Computed values

cubic indium(III) oxide, bromine dopant on an oxygen site, charge +2, spin 1/2, about C1 symmetry, nucleus: In with 4 O at 2.05 to 2.13 Å and 1 Br at 2.48 Å, 2.54 Å from the atom with the most spin | PBEsol on HSE06 geometries (remark: the isotropic part lacks core polarization) | isotropic part of the ¹¹⁵In hyperfine interaction -11.2 MHz | axial component of the ¹¹⁵In hyperfine tensor, (A∥ − a_iso)/2 -1.38 MHz
zinc-blende indium(III) phosphide, nitrogen dopant on a phosphorus site next to a vacant phosphorus site, charge 0, spin 1/2, about C1 symmetry, nucleus: In with 4 P at 2.56 to 2.57 Å, 4.27 Å from the atom with the most spin | r2SCAN on HSE06 geometries (remark: this charge is never the stable one; the isotropic part lacks core polarization; in a test radical the isotropic part was over 25% off the all-electron value) | isotropic part of the ¹¹⁵In hyperfine interaction 104 MHz | axial component of the ¹¹⁵In hyperfine tensor, (A∥ − a_iso)/2 5.17 MHz